According to r²SCAN+U, Ac₂Ni₂O₅ [Pbam] has a formation energy per atom of -2.6 eV per atom. At the DFT (r2SCAN) level, RbOH·2H₂O [P4mm] shows a formation energy per atom of -1.2 eV per atom. Experiment gives RbOH(H2O)2 (phase not stated) a formation enthalpy of -250.8 kcal/mol (298 K). According to DFT (r2SCAN), RbAlW₂O₈ [P1̄] has a formation energy per atom of -2.6 eV per atom. At the r²SCAN+rVV10 level, TiMn₅Ga₃Sn [Pm] shows a formation energy per atom of -0.2 eV per atom. According to DFT (r2SCAN), LaRh3Pb2 [P6/mmm] has a formation energy per atom of -0.4 eV per atom. According to DFT (PBE), YRh₂Sn [Fm3̄m] has a formation energy per atom of -0.8 eV per atom. According to hybrid DFT (HSE06), MnCr₂S₄ [P6₃mc] has a formation energy per atom of -1.1 eV per atom. According to r²SCAN+U, CsCrVCl₆ [P3m1] has a formation energy per atom of -1.7 eV per atom.